CsLiCuAgBr4 (space group C2) / r2SCAN meta-GGA / reciprocal of the direction-averaged inverse hole effective mass 1.237 m_0 / maximum phonon frequency at Γ (simulation cell) 305.4 cm-1 / formation energy referenced to the I222 phases of CsLiCu2Br4 and CsLiAg2Br4 2.047 meV atom⁻¹
Fr2NaGaCl3F3 (space group No. 42) / optB88-vdW / reciprocal of the direction-averaged inverse hole effective mass 1.266 m_0
Mg2HgZnSe4 (space group No. 156) / DFT (PBEsol) / reciprocal of the direction-averaged inverse hole effective mass 0.226 m_0 / GH 16.35 GPa / isotropic Young's modulus in the Voigt–Reuss–Hill (VRH) scheme 44.35 GPa / single-crystal elastic constant C11 73.82 GPa / single-crystal elastic constant C12 41.60 GPa
BeNaAgSiSe4 (space group I-4) / r²SCAN+D4 / reciprocal of the direction-averaged inverse hole effective mass 1.258 m_0
SrMgO4 (space group No. 5) / AM05 / reciprocal of the direction-averaged inverse hole effective mass 1.826 m_0
Na2MgH4 (space group No. 139) / WC (remark: doubtful) / reciprocal of the direction-averaged inverse hole effective mass 0.969 m_0
HgAt2 (space group No. 137) / DFT (PBEsol) / reciprocal of the direction-averaged inverse hole effective mass 0.187 m_0
BeAg2IBr3 (space group Cm) / GFN1-xTB (tight binding) / reciprocal of the direction-averaged inverse hole effective mass 1.376 m_0 / GH 5.12 GPa / isotropic Young's modulus in the Voigt–Reuss–Hill (VRH) scheme 14.07 GPa / maximum phonon frequency at Γ (simulation cell) 533.6 cm-1 / formation energy referenced to the I-42m phases of BeAg2I4 and BeAg2Br4 -4.356 meV atom⁻¹ / Poisson's ratio (Hill) 0.374
Cu2ZnCl4 (space group No. 111) / OFR2 / reciprocal of the direction-averaged inverse hole effective mass 1.788 m_0
Cd3Zn2S4Te (space group No. 44) / r2SCAN meta-GGA / reciprocal of the direction-averaged inverse hole effective mass 0.549 m_0 / maximum phonon frequency at Γ (simulation cell) 315.8 cm-1
Pb4SSeTe2 (space group No. 160) / DFT (PBEsol) / reciprocal of the direction-averaged inverse hole effective mass 0.580 m_0
HfSn2S6 (space group No. 148) / DFT-LDA / reciprocal of the direction-averaged inverse hole effective mass 0.620 m_0
BeLiAgGeS4 (space group I-4) / DFT (PBEsol) (remark: doubtful) / reciprocal of the direction-averaged inverse hole effective mass 0.855 m_0
Y2BiSbS6 (space group No. 6) / AK13 / reciprocal of the direction-averaged inverse hole effective mass 0.889 m_0
HfSn2SSe5 (space group P3m1) / rVV10 / reciprocal of the direction-averaged inverse hole effective mass 0.552 m_0 / GH 19.23 GPa / isotropic Young's modulus in the Voigt–Reuss–Hill (VRH) scheme 48.77 GPa / single-crystal elastic constant C11 102.5 GPa / single-crystal elastic constant C12 27.36 GPa
CsAcO2 (space group No. 194) / r2SCAN meta-GGA (remark: doubtful) / reciprocal of the direction-averaged inverse hole effective mass 2.017 m_0
ordered In0.8Al0.2As (space group No. 160) / r²SCAN+rVV10+SOC / reciprocal of the direction-averaged inverse hole effective mass 0.070 m_0
Sr3Zn2O5 (space group No. 71) / vdW-DF2 (remark: doubtful) / reciprocal of the direction-averaged inverse hole effective mass 2.120 m_0
Al5P4Sb (space group I-4) / BEEF-vdW / reciprocal of the direction-averaged inverse hole effective mass 0.355 m_0
Cs5K3S2Se2 (space group No. 8) / r2SCAN meta-GGA (remark: doubtful) / reciprocal of the direction-averaged inverse hole effective mass 2.806 m_0
CuAlSSe (space group No. 9) / WC / reciprocal of the direction-averaged inverse hole effective mass 0.458 m_0
GaAl3As3Sb (space group No. 38) / HISS / reciprocal of the direction-averaged inverse hole effective mass 0.241 m_0 / GH 44.58 GPa / isotropic Young's modulus in the Voigt–Reuss–Hill (VRH) scheme 111.1 GPa / Poisson's ratio (Hill) 0.246 / theoretical Vickers hardness (Hv, empirical model) 6.731 GPa / polycrystalline longitudinal elastic wave velocity vl 5.568 km/s
BaMg2SbBi (space group No. 156) / WC / reciprocal of the direction-averaged inverse hole effective mass 0.189 m_0
Pb3HgSe2Te2 (space group No. 166) / r2SCAN meta-GGA / reciprocal of the direction-averaged inverse hole effective mass 0.835 m_0
Li2In2S3Se (space group No. 5) / r²SCAN+SOC / reciprocal of the direction-averaged inverse hole effective mass 0.607 m_0
RaSr2Se3 (space group No. 164) / r2SCAN meta-GGA / reciprocal of the direction-averaged inverse hole effective mass 0.560 m_0
CsLiMgS2 (space group No. 119) / r2SCAN meta-GGA / reciprocal of the direction-averaged inverse hole effective mass 1.609 m_0
OsBiSb (space group No. 31) / TASK / reciprocal of the direction-averaged inverse hole effective mass 0.417 m_0
TlHSe (space group No. 2) / r²SCAN+D3(BJ)+SOC / reciprocal of the direction-averaged inverse hole effective mass 1.218 m_0
K2AuCuS2 (space group No. 12) / DFT (PBEsol) (remark: doubtful) / reciprocal of the direction-averaged inverse hole effective mass 0.393 m_0
Pb2Cd2SSe3 (space group No. 6) / r2SCAN meta-GGA / reciprocal of the direction-averaged inverse hole effective mass 0.492 m_0
BeAlGaTe3Se (space group No. 1) / r2SCAN meta-GGA / reciprocal of the direction-averaged inverse hole effective mass 0.330 m_0 / maximum phonon frequency at Γ (simulation cell) 454.9 cm-1 / formation energy referenced to the P1 phases of BeAl2Te3Se and BeGa2Te3Se 2.007 meV atom⁻¹